Ru3Zn2Si (P2/m) by r2SCAN => mean atomic volume 13.0 A^3/atom
Cs5AgBr4 (I4/mmm) by HSE06 => calculated band gap 1.98 eV
YCu4Ga2 (I4/mmm) by r²SCAN+SOC => electronic density of states near the Fermi level (within about 0.2 eV) 0.324 states/eV per atom
LaPtSi3 (I4mm) by r2SCAN => mean atomic volume 18.4 A^3/atom
CdTi4SnC2 (P-6m2) by r2SCAN => phonon-induced electrical resistivity parallel to the basal plane at 300 K 12.04 μΩ cm, phonon-limited resistivity along the c axis at 300 K 89.38 μΩ cm, electron-phonon mass enhancement parameter λ 0.178, electron mean free path at 300 K 11.79 nm
ScHfTi2Sb2 (I4mm) by HSE06 => electronic density of states near the Fermi level (within about 0.4 eV) 0.562 states/eV per atom
Mg2WRh3 (P4/mmm) by MACE-MPA-0 (machine-learned potential) => incompressibility 141 GPa
SrGaSi (Pmmm) by optPBE-vdW => formation enthalpy -0.48 eV per atom